## Sn2GeSi (P-4m2, No. 115)
LDA results
lowest zone-centre optic mode frequency (negative when imaginary): 56.00 cm⁻¹

## YCl3, atomically thin sheet, in the InCl3 lattice
PBEsol results
VBM depth below vacuum: 8.19 eV

## ReWS3Te (P3m1, No. 156)
r2SCAN+rVV10 results
magnetic moment: 0.12 μB per atom

## Cr3KO8 (C2/m, No. 12), uniaxially strained by -1% along [001]
LDA results
magnetic moment: 0.25 μB per atom

## HgSiCS (P3m1, No. 156)
RPBE results
remark: doubtful: the gap is so narrow that the bands may be inverted
harmonic mean of the directional hole effective masses: 0.177 mₑ

## Ru2PbSrO6 (Pmn21, No. 31)
PBEsol results
N(E) within ~0.4 eV of E_F: 0.589 states/eV per atom
spin polarization ratio near the Fermi energy: -22.46 %
largest on-site spin moment: 1.159 μ_B

## rock-salt SnP (Fm-3m)
PBEsol+SOC results
N(E) within ~0.2 eV of E_F: 0.323 states/eV per atom
Fermi-surface average of v_F: 13.94 10⁵ m/s

## MoVN2 (P-3m1, No. 164), +3% equibiaxial strain in (0001)
CHGNet 0.3.0 (machine-learned potential) results
remark: without LO-TO splitting
highest phonon wavenumber at q = 0 (without LO–TO splitting): 508 cm⁻¹

## MoO3 (Pm-3m), on the lattice of ReO3
PET-OMat-S (machine-learned potential) results
remark: without LO-TO splitting
highest phonon wavenumber at q = 0 (without LO–TO splitting): 541 cm⁻¹
experimental value: unstrained MoO3 (Pnma): highest zone-centre phonon 1000 cm⁻¹ (298 K, b_u Mo-O1 stretch, infrared spectroscopy)

## CuGaSTe (I212121), -2.4% biaxial strain in the (010) plane
PBE+D3(BJ) results
cell volume per atom: 22.3 Å3/atom

## In2AlGaS6 (R3)
PBE results
E_f: -0.62 eV/atom

## PtIrSi2 (P21/m, No. 11), -1% equibiaxial strain in (010)
PBE results
N(E) within ~0.2 eV of E_F: 0.140 states/eV per atom
strain energy: 3.398 meV/atom
⟨σ_∥⟩ (tension positive): -3.716 GPa